Compound, System, Theory, Remark, Result
short-circuited Ag(111)/HfO2(001)/Ag(111) capacitor with a polar Pca2_1 film, "8 cation planes thick, fcc Ag strained to fit the film, abrupt single-domain model, polarization counted from cubic fluorite, at the interface that the polarization points toward", r2SCAN+rVV10, not checked against measurements, areal density of contacts from the film's O to the electrode's Ag 3.8 per nm²; shortest length of contacts from the film's O to the electrode's Ag 2.46 Å; mean length of contacts from the film's O to the electrode's Ag 2.46 Å; areal density of contacts from the film's Hf to the electrode's Ag 22.9 per nm²; shortest length of contacts from the film's Hf to the electrode's Ag 2.94 Å; mean length of contacts from the film's Hf to the electrode's Ag 3.27 Å
polar o-phase (Pca21) Hf0.5Zr0.5O2 (111) layer between two grounded Ag (111) contacts, "6 cation planes thick, ordered alloy, fcc Ag strained to fit the film, abrupt single-domain model, polarization counted from cubic fluorite, at the interface that the polarization points away from", r2SCAN+rVV10, not checked against measurements; the electrode is strained by up to 6.6%; an electrode reconstructed, areal density of contacts from the film's O to the electrode's Ag 6.6 per nm²; shortest length of contacts from the film's O to the electrode's Ag 2.19 Å; mean length of contacts from the film's O to the electrode's Ag 2.34 Å; areal density of contacts from the film's Zr to the electrode's Ag 6.6 per nm²; shortest length of contacts from the film's Zr to the electrode's Ag 3.34 Å; mean length of contacts from the film's Zr to the electrode's Ag 3.46 Å